InGaNAs (R3m) by PBE (remark: without LO-TO splitting) → top optical phonon 466 cm-1
PtCu₅ (Cmmm) by MACE-MPA-0 (machine-learned potential) (remark: without LO-TO splitting) → top optical phonon 220 cm-1
ZrSnS₄ (P2/m) by PBE+D3(BJ) (remark: without LO-TO splitting) → top optical phonon 328 cm-1
Fe₂CoPd (P4/mmm) by EAM (force field) (remark: without LO-TO splitting) → top optical phonon 283 cm-1
MgCdZn₂O₄ (Amm2) by SevenNet-l3i5 (machine-learned potential) (remark: without LO-TO splitting) → top optical phonon 551 cm-1
Ga₂TeSe (P3m1) by PBE+D3(BJ) (remark: without LO-TO splitting) → top optical phonon 293 cm-1
In₂Al₂BAs₅ (Cm) by PET-MAD-S 1.6+D3(BJ) (machine-learned potential) (remark: without LO-TO splitting) → top optical phonon 583 cm-1
Ca₄AsSbO (I4mm) by SevenNet-0+D3(BJ) (machine-learned potential) (remark: without LO-TO splitting) → top optical phonon 318 cm-1
Sn₂SiGe₃ (Cm) by SevenNet-l3i5 (machine-learned potential) (remark: without LO-TO splitting) → top optical phonon 340 cm-1
FePtNi₂ (P6̄m2) by SevenNet-l3i5 (machine-learned potential) (remark: without LO-TO splitting) → top optical phonon 331 cm-1
HgZn₄Se₄Te (Imm2) by Stillinger-Weber (force field) (remark: without LO-TO splitting) → top optical phonon 325 cm-1
Ga₅AsSb₄ (I4̄) by PBEsol (remark: without LO-TO splitting) → top optical phonon 242 cm-1
RuPd2NiGe2 (P4/nmm) by SevenNet-0 (machine-learned potential) (remark: without LO-TO splitting) → top optical phonon 306 cm-1
SnSi₂CGe₂ (I4̄m2) by PET-OMAD-S (machine-learned potential) (remark: without LO-TO splitting) → top optical phonon 532 cm-1
In₂TeS (Pmn2₁) by PET-MAD-S 1.6 (machine-learned potential) (remark: without LO-TO splitting) → top optical phonon 304 cm-1
V₂WGe₆ (C222) by PET-OMAD-S (machine-learned potential) (remark: without LO-TO splitting) → top optical phonon 282 cm-1